{"formula": "Si(100)-(2×1), with one H on each dimer atom", "case": "reaction Si-H* + Mo(cht)(CO)3 → Si-Mo(CO)3(cht·H)* (Mo(cht)(CO)3 = tricarbonyl(cycloheptatriene)molybdenum), 1.18 nm² cell", "xc": "HSE06-D3(BJ)//r2SCAN+rVV10", "remark": "r2SCAN+rVV10 missed its lab check on barriers", "ΔE‡ (from the adsorbed state) [eV]": 1.02, "transition-state energy referenced to the reactants at infinite separation [eV]": 0.35}
{"formula": "C14 ScOs2", "case": "(10-11) top surface, current in that plane and perpendicular to [-12-10], single crystal with fully diffuse surfaces", "xc": "r2SCAN + a Boltzmann size-effect model", "remark": "not checked against measurements; its bulk resistivity comes from a calculation that missed its lab check; the mean free path is too short for Boltzmann transport to be reliable", "film resistivity ρ at t = 5 nm, T = 295 K [μΩ-cm]": 61.4, "film resistivity ρ at t = 10 nm, T = 295 K [μΩ-cm]": 55.9, "film resistivity ρ at t = 20 nm, T = 295 K [μΩ-cm]": 53.4}
{"formula": "non-crystalline InGaZnO4 formed by cooling at 3 kelvin per picosecond", "case": "O atom (neighbours Ga at 1.88 Å (which has 4 O), Ga at 1.88 Å (5 O), In at 2.07 Å (5 O); 3.93 Å from the defect) at an O vacancy (charge 0; the missing O was bonded to 2 In, 1 Ga and 1 Zn; nearest metals Zn at 1.5 Å, In at 1.9 Å, Ga at 2.1 Å, In at 3.0 Å and Ga at 3.6 Å)", "xc": "HSE06 on r2SCAN geometries", "remark": "such values missed their lab check; a learned potential made the glass; includes a lasting rearrangement of the glass", "¹⁷O quadrupole coupling constant (C_Q) [MHz]": 5.71, "electric field gradient asymmetry parameter": 0.29}
{"formula": "reaction Al(C2H5)* + H* → Al* + C2H6* on Al-terminated θ-CuAl2(001)", "xc": "optB88-vdW//rev-vdW-DF2", "remark": "the same calculation in rev-vdW-DF2 missed its lab check; a lower minimum lies just before the saddle", "E_act vs. separately adsorbed reactants [eV]": 1.36}